- hydrogen-terminated Si(001)-2×1 surface, reaction Ge2H6(g) + H* → GeH3* + GeH4(g) (exchange with a surface group; the molecule's Ge atom gives one of its own H atoms to the leaving group, and takes the surface's) at a surface Ge atom next to Ge, 2.36 nm² supercell: transition-state theory on ωB97M-V//r2SCAN+rVV10 (remark: not checked against measurements) log₁₀ of the first-order rate constant for reaction from the adsorbed state, in s⁻¹, at 800 °C 5.6, log₁₀ of the first-order rate constant for reaction from the adsorbed state, in s⁻¹, at 1000 °C 6.9
- α-germanium(II) selenide [No. 62], nickel interstitial: r2SCAN+rVV10 with HSE06 band edges (remark: a lower state may be missing; less sure for a partly filled d or f shell) ε(0/+) − Ev 0.45 eV, Ec − ε(0/+) 0.91 eV